DFT results

Zr3Pt5 in P4/mmm, no. 123 | r2SCAN | interband ε2 (0.5 eV): 46 | interband ε2 (0.75 eV): 25 | interband ε2 (1 eV): 21 | interband ε2 (1.25 eV): 19 | interband ε2 (1.5 eV): 12 | interband ε2 (2 eV): 11
CsYSeS in P6_3mc, no. 186 | r²SCAN+rVV10 | nearest neighbours (Y–S): 2.78 Å | nearest neighbours (Y–Se): 2.87 Å | nearest neighbours (Cs–S): 3.48 Å
PdAgAu4 in C2/m, no. 12 | r2SCAN | calculated band gap: 0.0 eV
C14H28Al4B2Br14N4 in P-1 | r²SCAN+rVV10 shifted to the HSE06 gap | onset of direct absorption at 1 per μm: 3.64 eV | calculated onset above band gap: 0.02 eV | onset of direct absorption at 10 per μm: 3.64 eV | direct absorption at 589 nm: 0.00 per μm | efficiency of an ideal solar cell 0.5 μm thick by direct absorption: 0.5 %